First-principles data

With r²SCAN+rVV10 with HSE06 band edges, we obtain for O_As in Ag3As2K3 (space group R-3m) (at the allowed chemical potentials that minimize its formation energy) a formation energy with Fermi level in mid gap of 2.04 eV. With HSE, we obtain for V_O in strontium zincate (space group Pnma) (4c position, (x, y, z) = (0.05, 0.25, 0.74)) (remark: further charges may be stable) a zero phonon line (hole capture at charge +1) of 2.28 eV, a relaxation energy (hole capture at charge +1) of 1.20 eV, a mean phonon energy (hole capture at charge +1) of 42 meV, a lower bound on the Huang Rhys factor (hole capture at charge +1) of 28.4, a classical barrier to nonradiative capture (hole capture at charge +1) of 0.24 eV and an emission peak if radiative (hole capture at charge +1) of 1.08 eV. With r²SCAN+rVV10 with HSE06 band edges, we obtain for S_Cl in BrCl3Mg2 (space group R-3m) a transition level above valence band (+1/0) of 1.08 eV, a transition level below conduction band (+1/0) of 5.44 eV, a transition level above valence band (0/-1) of 2.56 eV and a transition level below conduction band (0/-1) of 3.96 eV. Calculations on Nb3Te4 (space group P63/m) with r²SCAN+rVV10 yield a states at Fermi level with spin-orbit coupling of 0.48 per eV per atom. Calculations on H_i in O6Sc3Y (space group Ia-3) with HSE yield a transition level above valence band (+1/-1) of 3.59 eV and a transition level below conduction band (+1/-1) of 1.83 eV. With r²SCAN with HSE06 band edges, we obtain for H_i in AgAlCd2O4 (space group I-42m) a transition level above valence band (+1/0) of 1.34 eV and a transition level below conduction band (+1/0) of 0.02 eV. Calculations on the Lu_Hf–La_Hf center in m-hafnium dioxide with r²SCAN (remark: the host may rearrange around La_Hf–Lu_Hf(0)) yield a metastable transition level above valence band (0/-1) of 0.21 eV. With r²SCAN, we obtain for As in dilute solid solution in Ge2Hf3 (space group P4/mbm) (remark: it replaces Ge; with a chemical potential of -1.13 eV for the replaced atom) a heat of solution from its element of -1.75 eV. With r²SCAN, we obtain for the (10-11) surface of alpha-NaFeO2-type HfN2Sr (top layer a half layer of Sr, then N, from the bulk band edges) (remark: The ionisation energy lies outside the usual range, so it may be wrong) an electron affinity of 1.1 eV. Calculations on a neutral Zr vacancy in Zr3Zn3N (space group Fd-3m) (Zr-rich) with r²SCAN yield a formation energy of 2.9 eV. Calculations on C_As in As2MgSr2 (space group Cmc2_1) (4a position with (x, y, z) = (0, 0.17, 0.73)) with r²SCAN+rVV10 with HSE06 band edges yield a unpaired electrons (charge 0) of 1 and a unpaired electrons (charge -1) of 0.00. With HSE, we obtain for the (100) surface of NaAu(CN3S2)2·3H2O (space group P-1) (top layer HO (out of NSHO2), then 2 H (out of N2H2), 2 N (out of N2H2), NSO (out of NSHO2) and N, from the bulk band edges) an ionization energy of 6.1 eV. Calculations on Ta in dilute solid solution in CoPW (space group Pnma) with r²SCAN (remark: it replaces W) yield a heat of solution at saturation of 0.19 eV and a change of volume of 1.5 Å³ per solute atom. Calculations on V_C in tetraboron carbide (space group Cm) (2a position with (x, y, z) = (0.2, 0, 0.99)) with r²SCAN with HSE06 band edges yield a transition level above valence band (-1/-2) of 0.53 eV and a transition level below conduction band (-1/-2) of 3.27 eV. Calculations on a configurationally random alloy of Zr1.25Y3.75Si3 (space group P6_3/mcm) with r²SCAN yield a volume of 23 Å³/atom. With r²SCAN, we obtain for the (100) surface of Ag4La5Zn (space group P4/mmm) (top layer 5 La, then Ag4Zn and, on the other side, top layer Ag4Zn, then 5 La) a mean surface energy of 1.05 J/m² and a mean tensile surface stress averaged over directions of 0.6 N/m.